optB88-vdW on rev-vdW-DF2 geometries predicts that an ordered monolayer of the carboxylic acid C12H24O2 (R-COOH → RCOO* + ½ H2, R = undecyl) on clean RuAl(110) (surface density 3.99 molecules per nm², 1 in each cell) (remark: not checked against measurements; r2SCAN+rVV10's magnetism here may be an artefact) has a reaction energy per molecule relative to the uncoated surface and gas-phase molecules (negative = favorable) of -2.59 eV. r2SCAN+rVV10 on rev-vdW-DF2 geometries predicts that an ordered monolayer of the thiol C10H5F17S (R-SH → RS* + ½ H2, R = 1H,1H,2H,2H-perfluorodecyl) on bare WC(0001), ending in W (surface density 3.42 molecules per nm², 1 in each cell) (remark: not checked against measurements) has a reaction energy per molecule relative to the uncoated surface and gas-phase molecules (negative = favorable) of -3.49 eV and a Φ<sub>bare</sub> of 5.14 eV. r2SCAN+rVV10 on rev-vdW-DF2 geometries predicts that an ordered monolayer of the silanetriol C4H12O3Si (O-H* + R-Si(OH)3 → O-Si(OH)2R* + H2O, R = butyl) on hydroxylated monoclinic HfO<sub>2</sub> (001) with a bridging OH coverage of 7.6 per nm² (surface density 3.79 molecules per nm², 1 in each cell) (remark: not checked against measurements; the silanes aren't cross-linked) has a reaction energy per molecule relative to the uncoated surface and gas-phase molecules (negative = favorable) of -1.39 eV. optB88-vdW on rev-vdW-DF2 geometries predicts that an ordered monolayer of the alcohol C18H38O (R-OH → RO* + H*, R = octadecyl, H* on a surface anion) on bare tetragonal SrTiO3(001), TiO2-ended (surface density 3.3 molecules per nm², 1 in each cell) (remark: not checked against measurements) has a reaction energy per molecule relative to the uncoated surface and gas-phase molecules (negative = favorable) of -3.58 eV. rev-vdW-DF2 predicts that an ordered monolayer of the sulfonic acid C10H5F17O3S (R-SO3H → RSO3* + ½ H2, R = 1H,1H,2H,2H-perfluorodecyl) on Ta(110) (clean surface) (surface density 3.26 molecules per nm², 1 in each cell) (remark: not checked against measurements) has a reaction energy per molecule relative to the uncoated surface and gas-phase molecules (negative = favorable) of -3.23 eV, a reaction energy per unit area relative to the uncoated surface and gas-phase molecules (negative = favorable) of -10.5 eV/nm² and a Φ<sub>bare</sub> of 5.00 eV. BEEF-vdW on rev-vdW-DF2 geometries gives an ordered monolayer of the sulfonic acid C8H18O3S (R-SO3H → RSO3* + ½ H2, R = octyl) on bare NiAl(110) (3.46 molecules per nm², 2 per cell) (remark: not checked against measurements) a reaction energy per molecule relative to the uncoated surface and gas-phase molecules (negative = favorable) of -2.21 eV and a Φ<sub>bare</sub> of 4.91 eV. BEEF-vdW on rev-vdW-DF2 geometries gives an ordered monolayer of the amine C12H27N (R-NH2 → RNH2*, R = dodecyl) on bare Rh(111) (5.36 molecules per nm², 1 per cell) (remark: not checked against measurements) a reaction energy per molecule relative to the uncoated surface and gas-phase molecules (negative = favorable) of -1.40 eV and a Φ<sub>bare</sub> of 5.36 eV. r2SCAN+rVV10 on rev-vdW-DF2 geometries predicts that an ordered monolayer of the carboxylic acid C7H5F9O2 (R-COOH → RCOO* + ½ H2, R = 1H,1H,2H,2H-perfluorohexyl) on Ir(111) (clean surface) (surface density 2.24 molecules per nm², 1 in each cell) (remark: not checked against measurements; a thicker slab probably binds a little more strongly) has a reaction energy per molecule relative to the uncoated surface and gas-phase molecules (negative = favorable) of -1.39 eV. BEEF-vdW on rev-vdW-DF2 geometries predicts that an ordered monolayer of the alcohol C4H10O (R-OH → RO* + H*, R = butyl, H* on a surface anion) on bare rutile TiO<sub>2</sub>(110) (surface density 2.61 molecules per nm², 1 in each cell) (remark: not checked against measurements; sensitive to the slab's thickness) has a reaction energy per molecule relative to the uncoated surface and gas-phase molecules (negative = favorable) of -1.04 eV. r2SCAN+rVV10 on rev-vdW-DF2 geometries gives an ordered monolayer of the sulfonic acid C12H26O3S (R-SO3H → RSO3* + H*, R = dodecyl, H* on a surface anion) on clean MgO(100) (surface density 3.79 molecules per nm², 1 in each cell) (remark: not checked against measurements) a reaction energy per molecule relative to the uncoated surface and gas-phase molecules (negative = favorable) of -2.93 eV. BEEF-vdW on rev-vdW-DF2 geometries predicts that an ordered monolayer of the carboxylic acid C12H25NO2 (R-COOH → RCOO* + ½ H2, R = 11-aminoundecyl) on Cu(100) (clean surface) (surface density 4.51 molecules per nm², 2 in each cell) (remark: not checked against measurements) has a reaction energy per molecule relative to the uncoated surface and gas-phase molecules (negative = favorable) of -1.55 eV and a Φ<sub>bare</sub> of 4.73 eV. BEEF-vdW on rev-vdW-DF2 geometries gives an ordered monolayer of the phosphonic acid C12H27O3P (R-PO(OH)2 → RPO3* + H2, R = dodecyl) on Ag(111) (clean surface) (surface density 3.47 molecules per nm², 1 in each cell) (remark: not checked against measurements) a reaction energy per molecule relative to the uncoated surface and gas-phase molecules (negative = favorable) of -0.56 eV and a Φ<sub>bare</sub> of 4.63 eV. rev-vdW-DF2 gives an ordered monolayer of the phosphonic acid C8H19O3P (R-PO(OH)2 → RPO3* + H2, R = octyl) on Pt(111) (clean surface) (surface density 5 molecules per nm², 1 in each cell) (remark: not checked against measurements) a reaction energy per molecule relative to the uncoated surface and gas-phase molecules (negative = favorable) of -0.38 eV, a reaction energy per unit area relative to the uncoated surface and gas-phase molecules (negative = favorable) of -1.9 eV/nm² and a Φ<sub>bare</sub> of 5.98 eV. BEEF-vdW on rev-vdW-DF2 geometries predicts that an ordered monolayer of the carboxylic acid C12H25NO2 (R-COOH → RCOO* + H*, R = 11-aminoundecyl, H* on a surface anion) on bare (001) surface of the monoclinic polymorph of WO<sub>3</sub> (surface density 3.69 molecules per nm², 2 in each cell) (remark: not checked against measurements; protons moved, so the layer isn't quite the equation's product) has a reaction energy per molecule relative to the uncoated surface and gas-phase molecules (negative = favorable) of -1.68 eV. rev-vdW-DF2 gives an ordered monolayer of the amine C18H39N (R-NH2 → RNH2*, R = octadecyl) on clean ZrN(100) (surface density 4.77 molecules per nm², 1 in each cell) (remark: not checked against measurements) a reaction energy per molecule relative to the uncoated surface and gas-phase molecules (negative = favorable) of -2.31 eV, a reaction energy per unit area relative to the uncoated surface and gas-phase molecules (negative = favorable) of -11.0 eV/nm² and a Φ<sub>bare</sub> of 2.73 eV. rev-vdW-DF2 predicts that an ordered monolayer of the carboxylic acid C11H5F17O2 (R-COOH → RCOO* + ½ H2, R = 1H,1H,2H,2H-perfluorodecyl) on W(110) (clean surface) (surface density 2.36 molecules per nm², 1 in each cell) (remark: not checked against measurements; a carboxylate has bent over, and binds through its carbon too) has a reaction energy per molecule relative to the uncoated surface and gas-phase molecules (negative = favorable) of -2.84 eV and a reaction energy per unit area relative to the uncoated surface and gas-phase molecules (negative = favorable) of -6.7 eV/nm². optB88-vdW on rev-vdW-DF2 geometries predicts that an ordered monolayer of the phosphonic acid C11H26NO3P (R-PO(OH)2 → RPO3H* + ½ H2, R = 11-aminoundecyl) on Al(111) (clean surface) (surface density 4.15 molecules per nm², 2 in each cell) (remark: not checked against measurements; a thicker slab binds a little more weakly) has a reaction energy per molecule relative to the uncoated surface and gas-phase molecules (negative = favorable) of -4.00 eV. rev-vdW-DF2 predicts that an ordered monolayer of the phosphonic acid C11H25O4P (R-PO(OH)2 → RPO3H* + H*, R = 11-hydroxyundecyl, H* on a surface anion) on uncoated wurtzite-phase ZnO (10-10) (surface density 2.98 molecules per nm², 1 in each cell) (remark: not checked against measurements) has a reaction energy per molecule relative to the uncoated surface and gas-phase molecules (negative = favorable) of -4.02 eV and a reaction energy per unit area relative to the uncoated surface and gas-phase molecules (negative = favorable) of -12.0 eV/nm². r2SCAN+rVV10 on rev-vdW-DF2 geometries gives an ordered monolayer of the alkene C6H12 (Ge-H* + R-CH=CH2 → Ge-CH2CH2R*, R = butyl) on Ge(111), with one H on each top Ge atom (4.81 molecules per nm², 2 per cell) (remark: not checked against measurements) a reaction energy per molecule relative to the uncoated surface and gas-phase molecules (negative = favorable) of -1.72 eV. BEEF-vdW on rev-vdW-DF2 geometries gives an ordered monolayer of the alcohol C12H26O (R-OH → RO* + ½ H2, R = dodecyl) on bare Au(111) (3.92 molecules per nm², 2 per cell) (remark: not checked against measurements; without the herringbone reconstruction) a reaction energy per molecule relative to the uncoated surface and gas-phase molecules (negative = favorable) of 0.48 eV and a Φ<sub>bare</sub> of 5.39 eV. r2SCAN+rVV10 on rev-vdW-DF2 geometries predicts that an ordered monolayer of the amine C10H6F17N (R-NH2 → RNH2*, R = 1H,1H,2H,2H-perfluorodecyl) on Re(0001) (clean surface) (surface density 3.81 molecules per nm², 1 in each cell) (remark: not checked against measurements) has a reaction energy per molecule relative to the uncoated surface and gas-phase molecules (negative = favorable) of -2.00 eV and a Φ<sub>bare</sub> of 5.19 eV. BEEF-vdW on rev-vdW-DF2 geometries predicts that an ordered monolayer of the thiol C6HF5S (R-SH → RS* + H*, R = pentafluorophenyl, H* on a surface anion) on clean AlN(10-10) (surface density 4.32 molecules per nm², 2 in each cell) (remark: not checked against measurements) has a reaction energy per molecule relative to the uncoated surface and gas-phase molecules (negative = favorable) of -2.83 eV. rev-vdW-DF2 gives an ordered monolayer of the amine C8H19N (R-NH2 → RNH2*, R = octyl) on clean β-Mo<sub>2</sub>N-structure W<sub>2</sub>N(001), tetragonal phase (surface density 5.46 molecules per nm², 1 in each cell) (remark: not checked against measurements; the uncoated surface has a lower, rebuilt form) a reaction energy per molecule relative to the uncoated surface and gas-phase molecules (negative = favorable) of -1.87 eV and a reaction energy per unit area relative to the uncoated surface and gas-phase molecules (negative = favorable) of -10.2 eV/nm². rev-vdW-DF2 predicts that an ordered monolayer of the amine C4H11N (R-NH2 → RNH2*, R = butyl) on bare Ru(10-10) (4.36 molecules per nm², 1 per cell) (remark: not checked against measurements) has a reaction energy per molecule relative to the uncoated surface and gas-phase molecules (negative = favorable) of -1.51 eV, a reaction energy per unit area relative to the uncoated surface and gas-phase molecules (negative = favorable) of -6.6 eV/nm² and a Φ<sub>bare</sub> of 5.10 eV.